rev-vdW-DF2 predicts that Sc4InAl2GaN8 [P2/m, monoclinic] (remark: doubtful: it includes the strain energy of another functional's geometry) has a formation energy referenced to the P2/m phases of Sc4InAl3N8 and Sc4InGa3N8 of -0.123 meV atom⁻¹.